DFT results

| Compound | Symmetry | System | Functional | Result |
|---|---|---|---|---|
| CsAuAl2Br8 | R-3 | - | r²SCAN+rVV10 | mean energy of the filled bromine 4p states measured from the valence band edge -2.55 eV |
| SrZnSb2 (strontium zinc antimonide) | #129 | - | r²SCAN+rVV10 | ⟨ε_2^inter⟩ (800–2500 nm) 8.6 |
| stannite-type CuGaSe4Zn2 | - | - | r²SCAN shifted to the HSE06 gap | computed offset of the absorption onset above the band gap 0.07 eV; direct absorption onset at α = 10 μm⁻¹ 3.03 eV; direct absorption coefficient at 589 nm 3.4 per μm; maximum theoretical PV efficiency for a 0.5-micrometer-thick absorber (direct absorption only) 24.4 % |
| Sn4(C2O4)(PO4)2 | P21/c | 119Sn Mössbauer spectrum | DFT-r2SCAN | average isomer shift relative to CaSnO3 or SnO2 3.37 mm/s |